Computed values

wurtzite-type ZnO with magnesium substituted on 66.7% of the cation sites, ε = +1% (biaxial), (0001) film, Mg32Zn16O48 SQS supercell, collective wurtzite-to-wurtzite inversion via the layered-hexagonal geometry; DFT-LDA (remark: the same calculation in r2SCAN+rVV10 missed its lab check; real films switch at far lower fields); Ec,int from the path's maximum slope, forward direction: 12.6 MV/cm; intrinsic coercive field from max. dE/dP along the path, backward switching: 12.6 MV/cm
Hf0.5Zr0.5O2 with the monoclinic P21/c structure, Mg acceptors on 3.12% of the cation sublattice, O-site vacancies (1.56%) providing charge compensation, polar-phase (111) in-plane lattice, ε∥ = -2%, this phase in its lowest-energy epitaxial orientation, single quasirandom Zr16Hf15MgO63 supercell; r2SCAN+rVV10 (remark: not checked against measurements; the monoclinic phase is strongly distorted); εr^S (static, mean): 22.5; static permittivity normal to the film at fixed strain, with its long axis at about 55° to the film's normal, its twofold axis at about 55° to the film's normal and the normal within its acute angle: 21.3; tr(ε∞)/3: 4.67; lowest principal clamped static permittivity ε^S: 16.4; intermediate principal static dielectric constant (strain-clamped): 21.2; largest principal static dielectric constant at fixed strain: 29.8
m-HfO2, oxygen-site selenium (SeO), O site surrounded by 3 Hf atoms averaging 2.08 Å away, m_tot(q = +6) = 0 μB, m_tot(q = +5) = 1 μB, q = +5 not in its ground-state configuration; HISS (remark: it has rearranged away from the named sites; one charge is never the lowest (negative U); an unsure charge correction; the host also self-traps holes; such barriers missed their lab check, and real ones can be far lower); classical hole capture barrier at charge +5 from the configuration coordinate diagram: 0.00 eV; Marcus activation energy for hole capture by the defect in charge state +5: 0.04 eV
otherwise H-covered 4H-SiC(0001) with bilayer steps, reaction CH3* + H* → CH4(g) (recombinative desorption) at an atom of a step's edge and the lower terrace's nearest (C-CH3 and Si-H), 2.62 nm² cell; r2SCAN+rVV10 (remark: not checked against measurements; a state with two lone dangling bonds may have a lower, spin-polarized form); reaction energy with products at infinite separation: 2.42 eV; ΔE(ads. products), pre-desorption reaction energy: 2.27 eV; energy required to desorb the gaseous product: 0.15 eV
amorphous InGaZnO4 with 6.9 OH per nm², F atom (in F4HOW; bonded to W; accepting an H bond from O; one of 4 alike) of the adsorbed product of the step O-WF5* + H2O → O-WF4(OH)* + HF (earlier: WF6 binds at O-H and loses F as HF), coverage 0.86 per nm²; r2SCAN+rVV10 (remark: one small patch, and a learned potential made the glass; the surface is metastable, as it has a lower form; the product may have lower forms); r(F-W): 1.90 angstrom; d(H···A) of the H-bond accepted from O: 1.93 angstrom; height relative to the topmost heavy atom of the surface before adsorption: 0.6 angstrom
reaction Ru(C6H6)(chd)* → Ru(chd)* + C6H6* on Al-terminated RuAl(100), chd: 1,3-cyclohexadiene; harmonic transition-state theory on optB88-vdW//rev-vdW-DF2 (remark: the same calculation in rev-vdW-DF2 missed its lab check on barriers; only an estimate, as no saddle converged); decadic logarithm of the forward rate coefficient in s⁻¹ at 200 °C: -2.1; decadic logarithm of the forward rate coefficient in s⁻¹ at 300 °C: 0.5; decadic logarithm of the forward rate coefficient in s⁻¹ at 400 °C: 2.3; base-10 logarithm of the per-site reverse rate constant in s⁻¹ at 300 °C and unit coverages: -21.4; log₁₀ of the surface reaction probability per collision from the gas phase at 300 °C: -10.6
chlorine substituting for oxygen in amorphous indium gallium zinc oxide (In:Ga:Zn = 5:1:6), Fermi level at Ec, μ referenced to ½E[Cl2] and ½E[O2]; r2SCAN meta-GGA (remark: a learned potential made the glass; not checked against measurements; the sites that gave a value needn't be typical; some sites trap no further electrons; some of its traps are shallow in r2SCAN, and may ionise in a larger cell); formation energy standard deviation among defect sites, charge -1: 0.71 eV
near-interface Si dangling bond with three N back-bonds at Si3N4 on both polar faces of GaN, 1.0 Å into the amorphous Si3N4 from interface 2, the N face, (000-1), of GaN against Si3N4, total charge +1, reaction: Si-H + H on an anion → bare Si + H2; HSE06 hybrid DFT (remark: one path at one site in one model; the bonds that change differ from those named; not checked against measurements); activation energy of the forward reaction: 1.91 eV; ETS − EFS: 0.37 eV; EFS − EIS: 1.53 eV
BuSH adsorbed on bare β-Mo2N(001), coverage 0.69 per nm², reacted: split into C4H9S (on Mo) and H (on Mo), 1 S-H bond opened; vdW-DF2 (remark: the same calculation in r2SCAN+rVV10 missed its lab check; the surface is metastable, as it has a lower form; other products may be lower); reactive chemisorption energy, gas-phase reference (negative = exothermic): -2.05 eV
amorphous In-Ga-Zn-O (In:Ga:Zn = 3:1:2), In atom (neighbours O at 2.07, 2.13, 2.17, 2.17, 2.46 and 2.61 Å; nearest metal In at 3.27 Å; 4.53 Å from the defect) at interstitial H (charge 0; as H on metal; nearest metals Zn at 1.7 Å, Zn at 1.8 Å, Zn at 3.0 Å, In at 3.6 Å and In at 3.7 Å); r2SCAN meta-GGA (remark: a learned potential made the glass; the structure isn't a minimum in HSE06; this form is never the stable one in HSE06); s-channel spin population in the atom's projector augmented-wave sphere: -0.002 electrons; l = 1 projected spin population in the atom's PAW augmentation sphere: -0.001 electrons; d-projected spin population within the atomic PAW sphere: 0.001 electrons
GeF⁻ + O dissociation channel of isolated GeOF⁻; ωB97M-V//ωB97X-D3(BJ) (remark: not checked against measurements); dissociation energy at 0 K: 6.36 eV
acetylacetonate (acac) adlayer on Al/Ir-terminated IrAl(110), 1.79 nm² cell, acac: acetylacetonate; rev-vdW-DF2; work function at an adsorbate density of 3.9 nm⁻²: 3.33 eV; mean net charge per adsorbate from Bader analysis, coverage 3.9 per nm²: -1.11 e; work function at an adsorbate density of 4.5 nm⁻²: 3.49 eV; mean net charge per adsorbate from Bader analysis, coverage 4.5 per nm²: -1.03 e
pristine (100) face of TiN, ordered monolayer of the thiol C10H5F17S (R-SH → RS* + ½ H2, R = 1H,1H,2H,2H-perfluorodecyl), packing density 3.2 molecules/nm², 2 per supercell; optB88-vdW on rev-vdW-DF2 geometries (remark: not checked against measurements); energy change per molecule on reaction of the gas with the uncoated surface (negative if energy is released): -2.47 eV
β-Ga2O3 [No. 12], gallium-site lithium (LiGa), ground-state configuration in each charge state; DD-r2SCAN (remark: the supercell may bias an open shell's anisotropy; not checked against measurements); lowest principal value of the force dipole tensor at defect charge q = 0 (positive when it dilates the crystal): 1.3 eV; intermediate eigenvalue of the elastic dipole tensor in charge state 0 (positive for lattice expansion): 2.3 eV; largest principal value of the elastic dipole tensor in charge state 0 (positive for lattice expansion): 5.1 eV
reaction Ir(cyclo[CCH2CH2CHCHCH2CH2CH])(EtCp)* → Ir(EtCp)* + cyclo[CCH2CH2CHCHCH2CH2CH]* on Ir(111); r2SCAN+rVV10//rev-vdW-DF2 (remark: this method puts whole depositions too far uphill); ΔEr (each adsorbed species calculated separately): 0.00 eV
ZnTe [F-43m], P on Zn's site; r2SCAN+rVV10 (remark: the spin is unsure); unpaired-spin count for q = +1: 0.0; unpaired-spin count for q = 0: 1; unpaired-spin count for q = -2: 1; unpaired-spin count for q = -3: 0.0; P site-projected magnetic moment inside the PAW augmentation sphere, defect charge 0: 0.31 Bohr magnetons; P site-projected magnetic moment inside the PAW augmentation sphere, defect charge -2: 0.32 Bohr magnetons